{"compound": "Li2Sn(OH)6·2H2O", "space_group": "P21/c", "method": "r²SCAN+rVV10", "average QTAIM charge of Li [e]": 0.90, "average QTAIM charge of Sn [e]": 2.61, "average QTAIM charge of O [e]": -1.33, "average QTAIM charge of H [e]": 0.62}
{"compound": "ZrPtAuIn", "space_group": "F-43m", "method": "DFT-r2SCAN", "average QTAIM charge of Zr [e]": 1.79, "average QTAIM charge of Pt [e]": -1.38, "average QTAIM charge of Au [e]": -1.01, "average QTAIM charge of In [e]": 0.61}
{"compound": "Li3Cu4CrO8", "space_group": "C2/m", "method": "r²SCAN+U", "average QTAIM charge of Li [e]": 0.91, "average QTAIM charge of Cu [e]": 1.20, "average QTAIM charge of Cr [e]": 2.01, "average QTAIM charge of O [e]": -1.19}
{"compound": "Zr2V3Mn", "space_group": "R-3m", "method": "DFT-r2SCAN", "average QTAIM charge of Zr [e]": 1.07, "average QTAIM charge of V [e]": -0.30, "average QTAIM charge of Mn [e]": -1.26}